Simulation summary

At the hybrid DFT (HSE06) level, an O atom (bonded to 2 Si at 1.65 to 1.66 Å with an angle of 145°; 1.7 Å from the defect's centre; 0.1 Å into the Si from the Si/SiO2 interface at the channel's upper face) at a Si dangling bond (backed by two Si and one O) (charge 0; spin moment 1 μB; 0.6 Å into the Si from the Si/SiO2 interface at the channel's upper face) in a stack of HfO2/SiO2 on Si(001) (remark: one small model of the interface) shows a net charge on O from ground-state IAO population analysis of -0.89 e.